Computed values

GGA-PBEsol run on Ca8PtIn2 (C2/m) finished: bulk modulus = 30 GPa
PET-OMat-S (machine-learned potential) run on monoclinic NbW3S3Se5 (No. 6), neutral vacancy on the selenium sublattice (site 4 of 5), 24-atom supercell, referenced to the pure elements (remark: doubtful: it includes the strain energy of another functional's geometry) finished: formation energy = 2.96 eV
r²SCAN run on rhombohedral MoInF6 (No. 148), tungsten atom occupying a molybdenum lattice site, 1 in every 4 substituted (remark: doubtful: it relaxed to a cell whose proportions differ from the given one's by over 8%) finished: net spin moment of the cell = 6 μB, largest spin moment on one atom = 1.997 μB
r²SCAN run on monoclinic ordered CdGeP0.5Sb1.5 (No. 5) finished: formation energy = -0.03 eV per atom
HSE run on rhombohedral SrCaPtAl (11-20) (No. 160), d_slab = 12.9 Å finished: work function = 3.09 eV
GGA-PBEsol run on monoclinic LaAuO3 (No. 11), zinc atom occupying a gold lattice site, 1 in every 6 substituted finished: substitution energy = -0.90 eV
BEEF-vdW run on Ba3SrNb2O9 (P-3m1), Cs substituting for Ba (12-fold site), 1 in 9 (remark: doubtful: it includes the strain energy of another functional's geometry) finished: substitution energy = 4.79 eV
DFT-LDA run on beta-silicon nitride, cadmium atom occupying a silicon lattice site, 1 in every 18 substituted (remark: doubtful: the moment doesn't fit the electron count, so bands are partly filled on this k-mesh) finished: net spin moment of the cell = 1.012 μB, largest spin moment on one atom = 0.325 μB
r2SCAN+SOC run on MgYAgCu (F-43m), neutral Ag vacancy, 32-atom cell finished: density of states within about 0.4 eV of the Fermi level = 0.637 states/eV per atom
HSE run on W4Mo3 (C2/m), (001) surface, 10.4 Å film finished: density of states within about 0.2 eV of the Fermi level = 0.614 states/eV per atom
GGA-PBEsol run on monoclinic ordered Sc2Hf0.5Ti0.5O5 (No. 8), neutral titanium antisite on the scandium site (site 2 of 4), 48-site supercell finished: net spin moment of the cell = 1 μB, largest spin moment on one atom = 0.284 μB
GGA-PBEsol run on tetragonal La2InGe2 (No. 127) finished: elastic constant C33 = 116.5 GPa, elastic constant C44 = 58.60 GPa, Poisson's ratio (Hill average) = 0.267, longitudinal speed of sound in a polycrystal = 3.971 km/s, transverse speed of sound in a polycrystal = 2.239 km/s, elastic Debye temperature = 252.3 K
HSE run on monoclinic cobalt phosphoselenide (1 0 0) (No. 14), d_slab = 16.6 Å finished: calculated smallest direct gap = 1.409 eV
HISS run on omega-phase titanium finished: density of states within about 0.4 eV of the Fermi level = 0.540 states/eV per atom
HSE run on Y2GaSn2 (C2/m) finished: volume = 25.5 Å³ per atom
HSE run on Sc2TaNbO8 (P2) finished: calculated band gap = 4.95 eV